Calculated properties

According to hybrid DFT (HSE06), a Si dangling bond (backed by three N) with As in place of the Si near the interface of SiO2 on Si3N4 (6.8 Å into the amorphous Si3N4 from interface 1) (remark: one site in one model) has a net spin moment (charge state -2) of 0.00 μB, a length of the As atom's shortest bond, to N (charge state -2) of 1.905 Å and an intrinsic atomic orbital (IAO) charge of the As atom (charge state -2) of 0.34 e.